[ωB97X-D3(BJ)] gas-phase conversion of IrCl(CO)3 to Ir(SiCl3)(CO)3 via silylation by SiHCl3 with release of HCl: reacting Ir-Cl bond length in reactant 1 = 2.33 Å, MBO of the reacting Ir–Cl bond in reactant 1 = 0.75, Hirshfeld partial charge on the Ir atom of the first reactant = 0.00 e, second reactant's reacting H–Si bond length = 1.47 Å, Mayer bond index for the H-Si bond that reacts in the second reactant = 0.94